- a free-standing (112) film of 16 cation layers cut from tetragonal (P42/nmc) Hf0.5Zr0.5O2, indexed on a 3.6 × 3.6 × 5.2 Å cell, Hf and Zr in alternate planes, bare: r2SCAN+rVV10 (remark: not checked against measurements; it may have no barrier to the lower form; only metastable) mean interplanar spacing of cation planes 1 and 2 over both film surfaces, indexed from each surface inwards 1.494 Å, mean interplanar spacing of cation planes 2 and 3 over both film surfaces, indexed from each surface inwards 2.047 Å, mean interplanar spacing of cation planes 3 and 4 over both film surfaces, indexed from each surface inwards 1.762 Å, mean interplanar spacing of cation planes 4 and 5 over both film surfaces, indexed from each surface inwards 1.832 Å, mean interplanar spacing of cation planes 5 and 6 over both film surfaces, indexed from each surface inwards 1.810 Å, mean interplanar spacing of cation planes 6 and 7 over both film surfaces, indexed from each surface inwards 1.809 Å
- freestanding (111)-oriented ZrO2 thin film 5 cation layers thick, cut from the ferroelectric orthorhombic Pca2_1 phase, polar axis c, with 4 H2O taken up on each face and 1 × (H⁺ taken off on the positive face and H⁺ added on the negative face) per 46 Å² cell: r2SCAN+rVV10 (remark: not checked against measurements) interplanar spacing of cation planes 1 and 2, indexed from the surface the polarization points toward 2.949 Å, interplanar spacing of cation planes 2 and 3, indexed from the surface the polarization points toward 2.960 Å, interplanar spacing of cation planes 3 and 4, indexed from the surface the polarization points toward 2.964 Å, interplanar spacing of cation planes 4 and 5, indexed from the surface the polarization points toward 2.957 Å
- a free-standing (001) film of 6 cation layers cut from polar orthorhombic (Pca21) HfO2, polar axis c, with 1 × (Cl⁻ added on the positive face and H⁺ added on the negative face) per 26 Å² cell: r2SCAN+rVV10 (remark: not checked against measurements) interplanar spacing of cation planes 1 and 2, indexed from the surface the polarization points toward 2.352 Å, interplanar spacing of cation planes 2 and 3, indexed from the surface the polarization points toward 2.493 Å, interplanar spacing of cation planes 3 and 4, indexed from the surface the polarization points toward 2.502 Å, interplanar spacing of cation planes 4 and 5, indexed from the surface the polarization points toward 2.529 Å, interplanar spacing of cation planes 5 and 6, indexed from the surface the polarization points toward 2.487 Å